First-principles data

compound & system & method & remark & potential energy (relative to the slab at rest and the projectile far away) [eV] \\
\hline
amorphous SiO$_{2}$ (1.4 free OH nm⁻²) & one impact of a neutral 50 eV Ar atom, incident at 55° from the normal, on a line that passes 1.36 Å from O 3.6 Å below the top and 1.60 Å from O 4.2 Å below the top, slab at 0 K, at the moment of the greatest force on the projectile & PBEsol on r2SCAN geometries & not checked against measurements; one trajectory, not a mean; a learned potential made the glass & 19.55 \\
bare TiN(100) surface & one impact of a neutral 15 eV Ar atom, incidence angle 0° from the normal, aiming point displaced 0.1 Å from the centre of the widest gap between the outermost atoms, closest approach of the incident line 1.40 Å to one topmost N and 1.58 Å to another, substrate temperature 0 K, at the moment of largest force on the projectile & r2SCAN+rVV10 on r2SCAN geometries & not checked against measurements; one trajectory, not a mean & 9.18 \\